Computed values

DFT (PBEsol) gives GaAlIn2PAs3 in Pmm2 an energy relative to the composition-weighted average of GaAl<sub>3</sub>PAs<sub>3</sub> and GaIn<sub>3</sub>PAs<sub>3</sub> in their Pmm2 forms of 8.880 meV atom⁻¹. SevenNet-l3i5+D3(BJ) (machine-learned potential) predicts that ordered Ga<sub>0.25</sub>Al<sub>0.5</sub>In<sub>0.25</sub>P<sub>0.25</sub>As<sub>0.75</sub> in Pm has an energy relative to the composition-weighted average of GaAl<sub>3</sub>PAs<sub>3</sub> and GaIn<sub>3</sub>PAs<sub>3</sub> in their Pmm2 forms of 6.001 meV atom⁻¹.